Calculated properties

compound  space group  system  lab value  method  remark  result
PbPtAsO6  P312  neutral native platinum interstitial, 27-atom cell, from the pure elements  -  DFT-PBEsol  -  defect formation energy 2.40 eV
CoCeC2  Cc  (010) face, 5.2 Å film  -  DFT-HSE06  -  ionization potential 3.38 eV
Ru5Cu3Ni  Imm2  -  -  DFT-PBEsol  -  density of states within about 0.4 eV of the Fermi level 0.944 states/eV per atom; energy of mixing from NiCu8 and NiRu8 in the I4/mmm structure 121.1 meV/atom
Mg2Pt5P2  P4/mmm  -  -  MS-B86bl  -  density of states within about 0.4 eV of the Fermi level 0.259 states/eV per atom
Ni2SiO4  Fd-3m  N substituting for O, 1 in 16  -  DFT-PBEsol  -  net spin moment of the cell 15 μB; largest spin moment on one atom 1.572 μB
CrVP2O8F2  P-1  -  -  DFT-HSE06  -  lattice constant a 5.032 Å; lattice constant b 5.185 Å; lattice constant c 7.218 Å
Mo2Ti4Si5  C2/c  antimony dopant on a silicon site (next to 4 Mo, 3 Si and 3 Ti), 1 in 20  -  DFT-PBEsol  -  density of states within about 0.4 eV of the Fermi level 0.526 states/eV per atom
IrTi  Cmcm  -  IrTi (phase not stated): band gap = 0 eV (a metal, no gap)  WC  -  calculated band gap 0.00 eV
IrAsTe  P21/c  (100) surface, 12.4 Å film  -  r2SCAN+SOC  doubtful: it includes the strain energy of another functional's geometry  surface energy 0.74 J/m²
CuHgInTe3  Cm  (010) surface, 11.1 Å film  -  WC  -  ionization potential 4.73 eV
SrCuO2  Cmcm  (100) surface, 7.2 Å film  -  HISS  -  density of states within about 0.2 eV of the Fermi level 0.219 states/eV per atom
Cu3Ag7  P4/mmm  (110) face, 4.0 Å film  -  MACE-MPA-0 (machine-learned potential)  -  surface energy 0.90 J/m²
AlInPSb  Pmc21  -  -  SCAN+rVV10  -  calculated widest gap near the Fermi level 0.663 eV; calculated gap between filled and empty levels 0.663 eV
Ga6ScLa  P4/mmm  mercury dopant on a gallium site (next to 8 Ga and 4 La), 1 in 24  -  r2SCAN-L  doubtful: it includes the strain energy of another functional's geometry  substitution energy 0.35 eV
Al2CuAg2  R-3m  (0001) face, 10.7 Å film  -  EAM (force field)  -  surface energy 0.82 J/m²
Al3MoTi4  Cm  neutral antisite titanium on the aluminum sublattice (next to 3 Al, 2 Mo and 7 Ti), 32-atom cell  -  DFT-PBEsol  -  density of states within about 0.4 eV of the Fermi level 0.903 states/eV per atom
AlCo6Ge  P4/mmm  neutral cobalt-site vacancy (site 2 of 3), 32-atom cell, from the pure elements  -  SevenNet-0 (machine-learned potential)  -  defect formation energy 1.43 eV
ZnPt2LaSi  P4/nmm  (100) face, 4.2 Å film  -  r2SCAN+SOC  -  density of states within about 0.2 eV of the Fermi level 0.537 states/eV per atom
MoWNb  -  thin film exposing the (110) face, about 8 Å thick ({10-10} on the underlying hexagonal axes)  -  MS-PBEl  -  work function 3.88 eV
CrCuAl  P4/nmm  Zn substituting for Al, 1 in 8  -  DFT-r2SCAN  -  density of states within about 0.4 eV of the Fermi level 0.407 states/eV per atom
Mo2NbTaSe8  Cm  -  -  MACE-MPA-0 (machine-learned potential)  doubtful: it includes the strain energy of another functional's geometry  energy of mixing from TaMoSe4 and NbMoSe4 in the C2/m structure 0.085 meV/atom
NbVO4  Pmma  hafnium dopant on a vanadium site, 1 in 4  -  DFT-PBEsol  doubtful: the moment doesn't fit the electron count, so bands are partly filled on this k-mesh  density of states within about 0.4 eV of the Fermi level 0.363 states/eV per atom; spin polarisation near the Fermi level 42.88 %; net spin moment of the cell 6.488 μB; largest spin moment on one atom 1.290 μB
Ga7N3As4  R3  -  -  r2SCAN+D3(BJ)-ATM  -  calculated widest gap near the Fermi level 0.895 eV; calculated gap between filled and empty levels 0.895 eV
Lu2CaO4  Fd-3m  neutral antisite calcium on the lutetium sublattice, 28-atom cell, from the pure elements  -  DFT-HSE06  doubtful: it includes the strain energy of another functional's geometry  defect formation energy 5.06 eV